We ran r²SCAN+rVV10 on monoclinic Hg₄OF₂ (Cc) and found that its V/N is 18.7 Å3/atom.